DFT results

| Crystal | Case | Functional | Magnetic moment within the Si(CH3)'s atomic spheres (at 120.76 fs) [μB] | Magnetic moment within the Si(CH3)'s atomic spheres (at 152.26 fs) [μB] |
|---|---|---|---|---|
| Si(111), with one CH3 on each top Si atom | recoil ejection of Si(CH3) from the surface, kick along the outward normal to the group Si(CH3) as a whole, which has 3 Si-Si bonds to the surface and whose Si lies 2.30 Å below the highest atom, 1.15 nm² cell at 0 K, one trajectory after a recoil of 8.971 eV | r2SCAN molecular dynamics | 0.30 | 0.31 |